compound	symmetry	system	theory	surface energy [J/m2]
AgCl3Mg	R-3	(11-20) slab, thickness t = 6.5 Å	PBEsol	0.21